Within r²SCAN+rVV10, La₂Ni₃Si₂ (C2/m, #12) is found to have a density of states within about 0.2 eV of the Fermi energy of 0.683 states/eV per atom. Cr at the Nb position in Cr3Si-type Nb₃Pt (1/24 substitution) was studied in DFT (LDA) (remark: doubtful: it includes the strain energy of another functional's geometry), where its substitution energy equals 1.03 eV. Within DFT-HSE06, Zn at the Au position in NaAuGe (Imm2, #44) (1/8 substitution) is found to have a density of states within about 0.4 eV of the Fermi energy of 0.212 states/eV per atom. Zn substituting for In (9-fold site) in Y3PtIn5 (P31m) (1 in 15) was studied in DFT-r2SCAN, where its length of lattice vector a equals 7.435 Å, its c-axis length equals 4.456 Å, its average distance from the dopant site to its 9 nearest neighbors equals 3.012 Å and its per-atom volume change ΔV/V0 equals -1.387 %. Within RS-DDH, P at the N position (next to 3 Mg and 3 Mo) in MgZnMo₂N₄ (P3̄m1, #164) (1/16 substitution) is found to have a theoretical largest Eg near the Fermi energy of 0.963 eV and a theoretical energy of the lowest unoccupied state relative to the highest occupied state of 0.963 eV. Within DFT-r2SCAN, the (010) TaRuSi surface (Pnma, #62) (7.7-Å-thick slab) is found to have a surface energy γ of 3.03 J m⁻². Within r²SCAN+SOC, La₂PdZn (P2₁/m, #11) is found to have a density of states within about 0.4 eV of the Fermi energy of 0.904 states/eV per atom. Sn at the In position in InGa₂AlP₄ (P3m1, #156) (1/4 substitution) was studied in GAM, where its substitution energy equals 1.07 eV.